First-principles data

formula  system  theory  remark  log10 of the rate constant of the reaction from the adsorbed state in s⁻¹ (250 °C)
bare W(110) surface  reaction [C6H5N]H* + SiH(NMe2)3 → [C6H5N]SiH(NMe2)2* + HNMe2 (SiH(NMe2)3 = tris(dimethylamino)silane) at a full inhibitor layer of aniline (bound by aniline → C6H6N* + ½ H2; 2.7 per nm²), 1.48 nm² slab cell, gas phase at 10 Pa  transition-state theory on optB88-vdW//r2SCAN+rVV10  not checked against measurements; with estimated vibrations  -9.2
amorphous HfO₂ with 6.7 OH/nm²  reaction O-[C6H15Si]* + HfCl4 → O-HfCl3* + [C6H15Si]Cl at a full inhibitor layer of butyl(dimethylamino)dimethylsilane (bound by SiMe2(nBu)(NMe2) + H* → SiC6H15* + C2H7N; 2.5 per nm²), 1.19 nm² slab cell, gas phase at 10 Pa  transition-state theory on rev-vdW-DF2//r2SCAN+rVV10  not checked against measurements; one patch of a glass that a learned potential made; with estimated vibrations  -9.4